Calculated properties

Compound	Space group	Case	Functional	WF [eV]
B4Ni5Y2(110) surface	No. 12	spin-restricted	r²SCAN	3.89
GaIr2La2(11-1) surface	No. 15	-	r²SCAN	2.91
GeSc3Se2(105) surface	No. 71	-	r2SCAN+rVV10	3.32
MoCr2C	Cmcm	(041) surface, no spin	r²SCAN	4.28
N3Sc2Ti2(11-2) surface	No. 12	-	r²SCAN	2.85
HfNTa(110) surface	No. 129	-	r²SCAN	3.86
Ag5Ga2(201) surface	No. 15	-	r²SCAN	4.54
N4Sc3Ta(10-10) surface	No. 194	-	r2SCAN+rVV10	2.99